| Compound | Symmetry | Functional | Average energy of a set of vacancies [eV] |
|---|---|---|---|
| V6FeSi | Pm-3 | r²SCAN | 2.90 |
| B2 FeCo | Pm-3m | r²SCAN | 1.99 |
| Co2 Ir1 | Cm, monoclinic | r²SCAN | 1.81 |
| Ag3 Y7 | P63mc, hexagonal | r²SCAN | 1.18 |
| AuCu3-type ScGa3 | - | r²SCAN | 0.40 |
| Mn2RuGe | I-4m2 | r²SCAN | 1.24 |
| tetragonal CaSi2 | - | r²SCAN | 0.86 |
| Cd1 Pr2 Si2 | P4/mbm, tetragonal | r²SCAN | 1.93 |
| Al1 Fe8 Zr3 | R3m, rhombohedral | r²SCAN | 2.47 |
| Si3 Sr4 Zn1 | Amm2, orthorhombic | r²SCAN | 1.47 |
| Al1 Mn1 Ta1 | Cmcm, orthorhombic | r²SCAN | 2.58 |
| Au2 Sb1 Sc5 | I4/mcm, tetragonal | r²SCAN | 1.73 |